Calculated properties

amorphous InGaZnO4 of low density (5.53 g/cm³), O atom (bonded to 2 In, 1 Ga and 1 Zn at 1.91 to 2.30 Å), defect-free, quenched sample 5 | LAK on r²SCAN geometries (remark: such values missed their lab check; a learned potential made the glass) | ¹⁷O QCC (C_Q) 2.47 MHz